Simulation summary

| formula | symmetry | functional | remark | mixing enthalpy with respect to C2/m La2NSeF and C2/m Lu2NSeF [meV atom⁻¹] |
|---|---|---|---|---|
| LaLuNSeF | C2/m | DFT (PBEsol) | doubtful: the cell and its end members may not have kept one structure | 56.62 |